P-substituted 2H-WS₂ (P63/mmc, 2.08% of S replaced, N_P = 7.7×10²⁰ cm⁻³), bulk layered material, ordered neutral dopants, lattice constants fixed at pristine r2SCAN+rVV10 values, SOC neglected; HSE06 on r²SCAN+rVV10 geometries (remark: not checked against measurements); depth of the Fermi level below the VBM 0.442 eV; distance of the Fermi level below the bottom of the conduction band 1.884 eV
Be-doped InAs (F-43m, 6.25% of In sites substituted, 1.1×10²¹ cm⁻³), periodically repeated neutral impurity, at the pure host's r2SCAN+rVV10 lattice constants, SOC not included; HSE06 on r²SCAN geometries (remark: not checked against measurements); distance of the Fermi level below the top of the valence band when as many holes are added to the undoped host's rigid bands 0.295 eV; DOS(EF) of the pristine host under equivalent rigid-band hole doping 6e+21 per eV per cm³
Si₃Ge (P-4m2) doped with boron to 7.5×10²⁰ cm⁻³ (6.25% of the germanium sites), ordered alloy phase, periodic dopants in the neutral charge state, undoped r2SCAN lattice vectors, spin-orbit effects omitted; DFT (r2SCAN) (remark: not checked against measurements); depth of the Fermi level below the VBM 0.277 eV; distance of the Fermi level below the bottom of the conduction band 0.842 eV
B-substituted 4H-SiC (P63mc, dopant concentration 7.6×10²⁰ cm⁻³, 1.56% of Si positions), charge-neutral periodic doping, hexagonal site bonded to 4 carbon atoms, cell fixed to the undoped r2SCAN lattice, dopant site symmetry 3m, no spin-orbit interaction; DFT (r2SCAN) (remark: not checked against measurements; another form is close in energy, and other methods may prefer it); Fermi level position below the valence band maximum of the undoped host at the same hole concentration with a jellium background 0.134 eV
F-43m InAs containing 6.6×10²⁰ cm⁻³ of Cd_In defects (3.7% of In sites), periodically repeated neutral impurity, at the pure host's r2SCAN+rVV10 lattice constants, SOC not included; TASK on r²SCAN geometries (remark: not checked against measurements); distance of the Fermi level below the top of the valence band when as many holes are added to the undoped host's rigid bands 0.210 eV; DOS(EF) of the pristine host under equivalent rigid-band hole doping 4.9e+21 per eV per cm³
F-43m SiGe containing 2.2×10²⁰ cm⁻³ of Al_Si defects (0.926% of Si sites), ordered alloy phase, periodic dopants in the neutral charge state, undoped r2SCAN lattice vectors, spin-orbit effects omitted; LAK on r²SCAN geometries (remark: not checked against measurements); distance of the Fermi level below the top of the valence band when as many holes are added to the undoped host's rigid bands 0.134 eV; DOS(EF) of the pristine host under equivalent rigid-band hole doping 2.5e+21 per eV per cm³
Si-doped GaAs (F-43m, 6.25% of As sites substituted, 1.4×10²¹ cm⁻³), without spin-orbit coupling, periodic arrangement of neutral dopant atoms, undoped bulk r2SCAN cell dimensions; HSE06 on r²SCAN geometries (remark: not checked against measurements); depth of the Fermi level below the VBM 0.332 eV; distance of the Fermi level below the bottom of the conduction band 1.629 eV
P-doped 2H-MoSe₂ (P63/mmc, 6.25% of Se sites substituted, 2.0×10²¹ cm⁻³), bulk layered material, ordered neutral dopants, lattice constants fixed at pristine r2SCAN+rVV10 values, SOC neglected; LAK on r²SCAN+rVV10 geometries (remark: not checked against measurements); distance of the Fermi level below the top of the valence band when as many holes are added to the undoped host's rigid bands 0.464 eV; DOS(EF) of the pristine host under equivalent rigid-band hole doping 1.3e+22 per eV per cm³